Relaxed structures from a DFT study of the etch step *Al + *NH2 + HF(g) → *Al-F + NH3(g) (HF turning NH2 into NH3; once the site has reacted with 2 HF) on bare AlN(10-10)

They can include metastable forms, forms that only their symmetry keeps from distorting, and reference structures, such as a clean host or a free molecule. Many lattices were held, and may come from another functional. Learned potentials proposed many of the starting structures, and made any amorphous part.

A slab (48 Al, 3 F and 47 N atoms), relaxed in r2SCAN+rVV10 with the first 48 atoms held:
98
Lattice="10.556 0 0 -4.6852 8.7729 0 0 0 25" pbc="T T F"
N 8.3 0.931 6.001
N 0.482 2.393 6
N 3.22 3.856 6
N 5.958 5.318 6
N -1.861 6.78 6
N 0.877 8.242 6
Al 1.306 0.851 6.201
Al 4.044 2.313 6.201
Al 6.782 3.775 6.202
Al -1.037 5.237 6.201
Al 1.701 6.699 6.201
Al 4.439 8.161 6.201
Al 6.656 0.716 6.763
N 3.024 0.928 6.84
Al -1.162 2.178 6.763
N 5.762 2.39 6.84
Al 1.576 3.64 6.763
N -2.057 3.852 6.84
Al 4.313 5.102 6.763
N 0.681 5.315 6.84
Al -3.505 6.564 6.763
N 3.419 6.777 6.84
Al -0.767 8.026 6.763
N -4.399 8.239 6.84
N 6.92 0.221 8.64
N -0.898 1.683 8.64
N 1.84 3.146 8.64
N 4.577 4.608 8.64
N -3.241 6.07 8.64
N -0.503 7.532 8.64
Al -0.01 0.019 8.68
Al 2.728 1.482 8.68
Al 5.466 2.944 8.681
Al -2.352 4.406 8.681
Al 0.386 5.868 8.68
Al 3.124 7.33 8.68
Al 5.277 0.003 9.512
N 1.644 0.218 9.535
Al 8.015 1.465 9.512
N 4.381 1.68 9.535
Al 0.197 2.927 9.512
N 7.119 3.143 9.536
Al 2.934 4.389 9.512
N -0.699 4.605 9.535
Al 5.673 5.851 9.512
N 2.038 6.067 9.535
Al -2.146 7.314 9.512
N 4.776 7.529 9.535
Al 1.363 0.742 11.327
N 8.292 0.945 11.33
Al 4.106 2.193 11.343
N 0.474 2.408 11.309
Al 6.823 3.662 11.33
N 3.212 3.869 11.329
Al -0.98 5.13 11.328
N 5.951 5.353 11.332
Al 1.771 6.601 11.329
N -1.873 6.802 11.321
Al 4.503 8.043 11.343
N 0.851 8.267 11.332
Al 6.634 0.747 12.193
N 2.988 0.952 12.233
Al -1.169 2.216 12.183
N 5.741 2.414 12.221
Al 1.547 3.666 12.183
N 8.482 3.861 12.16
Al 4.298 5.138 12.193
N 0.683 5.333 12.16
Al -3.496 6.604 12.229
N 3.41 6.807 12.221
Al -0.805 8.041 12.229
N -4.4 8.282 12.233
Al 10.474 0.039 14.015
N 6.917 0.192 14.042
Al 2.752 1.553 14.015
N -0.88 1.741 14.021
N 1.782 3.163 14.02
Al 8.15 4.289 13.968
N 4.603 4.594 14.041
Al 0.513 5.848 13.967
N 7.339 6.016 14.015
N -0.472 7.481 14.014
Al 5.47 2.901 14.104
Al 3.156 7.303 14.104
Al 5.177 0.098 14.679
F 1.56 0.373 14.666
Al 7.966 1.561 14.679
Al 2.882 4.484 14.678
Al 5.648 5.988 14.679
N 4.341 1.654 14.847
N 7.118 3.092 14.847
N -0.797 4.789 14.769
N 2.081 6.039 14.847
N 4.82 7.547 14.846
Al 0.084 3.138 14.949
Al -1.707 6.491 15.033
F 0.382 2.587 16.493
F -2.027 7.096 16.541

A slab (48 Al, 3 F and 47 N atoms), relaxed in r2SCAN+rVV10 with the first 48 atoms held:
98
Lattice="10.556 0 0 -4.6852 8.7729 0 0 0 25" pbc="T T F"
N 8.3 0.931 6.001
N 0.482 2.393 6
N 3.22 3.856 6
N 5.958 5.318 6
N -1.861 6.78 6
N 0.877 8.242 6
Al 1.306 0.851 6.201
Al 4.044 2.313 6.201
Al 6.782 3.775 6.202
Al -1.037 5.237 6.201
Al 1.701 6.699 6.201
Al 4.439 8.161 6.201
Al 6.656 0.716 6.763
N 3.024 0.928 6.84
Al -1.162 2.178 6.763
N 5.762 2.39 6.84
Al 1.576 3.64 6.763
N -2.057 3.853 6.84
Al 4.313 5.102 6.763
N 0.681 5.315 6.84
Al -3.505 6.564 6.763
N 3.419 6.777 6.84
Al -0.767 8.026 6.763
N -4.399 8.239 6.84
N 6.92 0.221 8.64
N -0.898 1.683 8.64
N 1.84 3.146 8.64
N 4.577 4.608 8.64
N -3.241 6.07 8.64
N -0.503 7.532 8.64
Al -0.009 0.019 8.68
Al 2.728 1.482 8.68
Al 5.466 2.944 8.681
Al -2.352 4.406 8.681
Al 0.386 5.868 8.68
Al 3.124 7.33 8.68
Al 5.277 0.003 9.512
N 1.644 0.218 9.535
Al 8.015 1.465 9.512
N 4.381 1.68 9.535
Al 0.197 2.927 9.512
N 7.119 3.143 9.536
Al 2.934 4.389 9.512
N -0.699 4.605 9.535
Al 5.673 5.851 9.512
N 2.039 6.067 9.535
Al -2.146 7.314 9.512
N 4.777 7.529 9.535
Al 1.365 0.738 11.322
N 8.29 0.939 11.331
Al 4.114 2.201 11.341
N 0.475 2.413 11.319
Al 6.819 3.664 11.334
N 3.223 3.875 11.328
Al -0.989 5.136 11.329
N 5.958 5.353 11.328
Al 1.775 6.6 11.328
N -1.885 6.801 11.326
Al 4.503 8.032 11.343
N 0.846 8.261 11.325
Al 6.623 0.745 12.193
N 2.988 0.957 12.226
Al 9.371 2.214 12.158
N 5.741 2.412 12.22
Al 1.571 3.678 12.157
N 8.483 3.867 12.179
Al 4.323 5.144 12.225
N 0.68 5.328 12.171
N 3.407 6.802 12.209
Al -0.81 8.041 12.214
N -4.394 8.282 12.216
Al -3.514 6.592 12.269
N 6.904 0.166 14.019
Al 2.776 1.532 14.004
N -0.85 1.719 14.026
Al 8.086 4.321 13.987
N 4.612 4.606 14.024
Al 0.518 5.892 13.968
N -0.482 7.49 13.999
Al 5.804 8.758 13.993
Al 5.469 2.923 14.124
N 1.798 3.154 14.05
N 7.312 6.043 14.056
Al 3.176 7.291 14.094
Al 0.046 3.208 14.629
Al 5.179 0.096 14.681
F 1.564 0.384 14.678
Al 7.972 1.505 14.664
Al 2.927 4.505 14.688
N 7.147 3.036 14.814
N -0.799 4.792 14.781
N 2.078 6.037 14.847
N 4.803 7.575 14.832
N 4.345 1.652 14.854
Al 5.645 5.955 14.996
Al -1.738 6.539 15.033
F 5.794 5.354 16.544
F -1.838 7.195 16.548

A slab (48 Al, 3 F and 47 N atoms), relaxed in r2SCAN+rVV10 with the first 48 atoms held:
98
Lattice="10.556 0 0 -4.6852 8.7729 0 0 0 25" pbc="T T F"
N 8.3 0.931 6.001
N 0.482 2.393 6
N 3.22 3.856 6
N 5.958 5.318 6
N -1.861 6.78 6
N 0.877 8.242 6
Al 1.306 0.851 6.201
Al 4.044 2.313 6.201
Al 6.782 3.775 6.202
Al -1.037 5.237 6.201
Al 1.701 6.699 6.201
Al 4.439 8.161 6.201
Al 6.656 0.716 6.763
N 3.024 0.928 6.84
Al -1.162 2.178 6.763
N 5.762 2.39 6.84
Al 1.576 3.64 6.763
N -2.057 3.853 6.84
Al 4.313 5.102 6.763
N 0.681 5.315 6.84
Al -3.505 6.564 6.763
N 3.419 6.777 6.84
Al -0.767 8.026 6.763
N -4.399 8.239 6.84
N 6.92 0.221 8.64
N -0.898 1.683 8.64
N 1.84 3.146 8.64
N 4.577 4.608 8.64
N -3.241 6.07 8.64
N -0.503 7.532 8.64
Al -0.009 0.019 8.68
Al 2.728 1.482 8.68
Al 5.466 2.944 8.681
Al -2.352 4.406 8.681
Al 0.386 5.868 8.68
Al 3.124 7.33 8.68
Al 5.277 0.003 9.512
N 1.644 0.218 9.535
Al 8.015 1.465 9.512
N 4.381 1.68 9.535
Al 0.197 2.927 9.512
N 7.119 3.143 9.536
Al 2.934 4.389 9.512
N -0.699 4.605 9.535
Al 5.673 5.851 9.512
N 2.039 6.067 9.535
Al -2.146 7.314 9.512
N 4.777 7.529 9.535
Al 1.363 0.746 11.321
N 8.295 0.944 11.327
Al 4.108 2.206 11.342
N 0.479 2.415 11.308
Al 6.817 3.659 11.328
N 3.216 3.877 11.332
Al -0.985 5.129 11.33
N 5.949 5.346 11.325
Al 1.779 6.597 11.327
N -1.881 6.801 11.334
Al 4.501 8.038 11.343
N 0.85 8.263 11.333
Al 6.637 0.752 12.19
N 2.988 0.956 12.233
Al -1.164 2.214 12.179
N 5.738 2.413 12.225
Al 1.557 3.669 12.183
N 8.48 3.857 12.162
Al 4.317 5.136 12.234
N 0.681 5.336 12.167
Al 7.025 6.598 12.234
N 3.41 6.798 12.212
Al -0.809 8.055 12.205
N -4.395 8.285 12.215
Al 10.478 0.02 13.993
N 6.922 0.161 14.014
Al 2.754 1.562 14.01
N -0.85 1.74 14.006
N 1.785 3.172 14.029
Al 8.099 4.233 13.966
Al 0.567 5.836 13.97
N 7.291 6 14.009
N -0.457 7.492 14.032
Al 5.468 2.916 14.129
N 4.617 4.604 14.054
Al 3.188 7.285 14.093
Al 5.211 0.122 14.666
F 1.584 0.348 14.671
Al 8.004 1.49 14.676
Al 2.917 4.479 14.701
N 7.138 3.005 14.833
N -0.809 4.796 14.753
Al -1.706 6.419 14.782
N 4.817 7.574 14.823
N 4.335 1.646 14.855
Al 0.091 3.121 14.939
N 2.101 6.034 14.867
Al 5.649 5.958 14.987
F 0.366 2.632 16.505
F 6.046 5.495 16.544

A slab (48 Al, 3 F, 3 H and 48 N atoms), relaxed in r2SCAN+rVV10 with the first 48 atoms held:
102
Lattice="10.556 0 0 -4.6852 8.7729 0 0 0 25" pbc="T T F"
N 8.3 0.931 6.001
N 0.482 2.393 6
N 3.22 3.856 6
N 5.958 5.318 6
N -1.861 6.78 6
N 0.877 8.242 6
Al 1.306 0.851 6.201
Al 4.044 2.313 6.201
Al 6.782 3.775 6.202
Al -1.037 5.237 6.201
Al 1.701 6.699 6.201
Al 4.439 8.161 6.201
Al 6.656 0.716 6.763
N 3.024 0.928 6.84
Al -1.162 2.178 6.763
N 5.762 2.39 6.84
Al 1.576 3.64 6.763
N -2.057 3.853 6.84
Al 4.313 5.102 6.763
N 0.681 5.315 6.84
Al -3.505 6.564 6.763
N 3.419 6.777 6.84
Al -0.767 8.026 6.763
N -4.399 8.239 6.84
N 6.92 0.221 8.64
N -0.898 1.683 8.64
N 1.84 3.146 8.64
N 4.577 4.608 8.64
N -3.241 6.07 8.64
N -0.503 7.532 8.64
Al -0.009 0.019 8.68
Al 2.728 1.482 8.68
Al 5.466 2.944 8.681
Al -2.352 4.406 8.681
Al 0.386 5.868 8.68
Al 3.124 7.33 8.68
Al 5.277 0.003 9.512
N 1.644 0.218 9.535
Al 8.015 1.465 9.512
N 4.381 1.68 9.535
Al 0.197 2.927 9.512
N 7.119 3.143 9.536
Al 2.934 4.389 9.512
N -0.699 4.605 9.535
Al 5.673 5.851 9.512
N 2.039 6.067 9.535
Al -2.146 7.314 9.512
N 4.777 7.529 9.535
Al 1.363 0.739 11.335
N 8.286 0.942 11.333
Al 4.106 2.187 11.348
N 0.469 2.404 11.306
Al 6.821 3.659 11.324
N 3.216 3.866 11.323
Al -0.98 5.133 11.323
N 5.957 5.358 11.337
Al 1.773 6.607 11.32
N -1.87 6.806 11.327
Al 4.504 8.046 11.35
N 0.852 8.267 11.327
N 0.69 5.329 12.141
Al 6.625 0.737 12.213
N 2.983 0.949 12.239
Al -1.175 2.21 12.178
N 5.747 2.413 12.213
Al 1.552 3.659 12.169
N 8.479 3.864 12.156
Al 4.296 5.139 12.182
Al -3.493 6.615 12.23
N 3.407 6.808 12.221
Al -0.794 8.053 12.236
N -4.399 8.283 12.255
Al 0.548 5.85 13.933
Al 2.755 1.533 14.04
N -0.898 1.748 14.016
N 1.776 3.166 13.999
Al 8.139 4.268 13.956
N 4.611 4.588 14.015
N -0.453 7.489 14.002
Al 10.484 0.038 14.058
N 6.901 0.186 14.06
Al 5.469 2.89 14.088
N -3.213 6.026 14.051
Al 3.141 7.303 14.109
Al 7.95 1.556 14.669
Al 2.895 4.464 14.655
N -0.788 4.783 14.736
Al 5.623 5.981 14.661
Al 5.186 0.084 14.83
N 4.354 1.674 14.835
N 2.091 6.015 14.846
Al 0.084 3.145 14.895
N 7.114 3.095 14.855
Al -1.643 6.438 14.945
N 4.799 7.533 14.859
N 1.51 0.465 15.032
H -2.764 8.464 15.542
H 1.198 1.077 15.8
F 0.37 2.631 16.477
F -1.638 7.091 16.562
F 0.438 8.232 16.601
H -0.439 7.733 16.729
